First-principles data

## clean Co(0001), ordered monolayer of the alkyne C20H38 (R-C≡CH → RCC* + ½ H2, R = octadecyl), coverage 4.76 molecules nm⁻², 1 per surface cell
BEEF-vdW on rev-vdW-DF2 geometries results
remark: not checked against measurements; uncertain by about 0.2 μB
change in the ferromagnetic slab's spin moment on coating: -1.2 μB per molecule

## clean Ni(111), ordered monolayer of the amine C8H19N (R-NH2 → RNH2*, R = octyl), coverage 5.5 molecules nm⁻², 2 per surface cell
BEEF-vdW on rev-vdW-DF2 geometries results
remark: not checked against measurements; uncertain by about 0.2 μB; not every molecule is bonded to the surface
change in the ferromagnetic slab's spin moment on coating: -0.1 μB per molecule